zinc-blende SiGe (space group F-43m), Ga on Si's site next to interstitial F, an ordered alloy by HSE06 hybrid DFT (remark: Ga_Si–F_i(0) can rearrange into a lower defect; Ga_Si–F_i can rearrange into a lower defect) => magnetic moment (q = 0) 0 Bohr magnetons
monoclinic O2Zr, C-Al pair (C_O–Al_Zr) by HSE06 hybrid DFT => magnetic moment (q = +3) 0 Bohr magnetons, magnetic moment (q = +2) 1 Bohr magnetons, magnetic moment (q = +1) 0 Bohr magnetons, magnetic moment (q = -3) 0 Bohr magnetons